Formula & Space group & Method & Mean Mo-site bond distance (CN = 5) [Å] \\
\hline
Mn$_2$SiMoO$_7$ & Cm & PBEsol & 1.880 \\